First-principles data

* reaction Mo(acac)* + O* → Mo(CH3C(O)CC(CH3)O)* + OH* on Mo(110), acac: acetylacetonate: harmonic transition-state theory on rev-vdW-DF2 (remark: this method missed its lab check on barriers; the barrier may be far too high, as the path may not begin at the reactant's lowest pose) log10 of the forward rate constant in s⁻¹ at 200 °C, per site at unit coverages -4.6, log10 of the forward rate constant in s⁻¹ at 300 °C, per site at unit coverages -1.6, log10 of the forward rate constant in s⁻¹ at 400 °C, per site at unit coverages 0.6, log10 of the reverse rate constant in s⁻¹ at 300 °C, per site at unit coverages 4.5
* H loss from cyclo[CCHCHCHCHCH]* to the surface, giving cyclo[CCCHCHCHCH]* + H*, on Ru(10-11): harmonic transition-state theory on RPBE//rev-vdW-DF2 log10 of the forward rate coefficient in s⁻¹ at 200 °C 9.1, log10 of the forward rate coefficient in s⁻¹ at 300 °C 9.8, log10 of the forward rate coefficient in s⁻¹ at 400 °C 10.4, log10 of the reverse rate constant in s⁻¹ at 300 °C, per site at unit coverages 7.1